Calculated properties

SSb4SeTe4 in P2/m by r2SCAN+D3(BJ) -> mean distance from the Sb site to its 6 nearest neighbours 2.966 Å
La6SSb2Se3 in C2 by DFT (r2SCAN) -> mean distance from the Sb site to its 6 nearest neighbours 3.165 Å
CaLaO6SbZn in Cm by DFT-PBEsol -> mean distance from the Sb site to its 6 nearest neighbours 1.990 Å